## rutile GeO₂, Ag_Ge defect, charge -1, spin 1, about D2h symmetry, nucleus: Ag with 6 O at 2.04 to 2.06 Å, part of the defect and with the most spin
DD-PBE0 on HSE06 geometries results
remark: transition-metal guests' couplings missed their lab check; the orbital term is left out, and may be large
b(¹⁰⁷Ag) (A∥ = a + 2b): 3.11 MHz